Calculated properties

compound	symmetry	functional	formation energy referenced to the Cm phases of Zn4Se3Te and Mg4Se3Te [meV per atom]
Mg2Zn2Se3Te	Cm	PBEsol+D3	35.79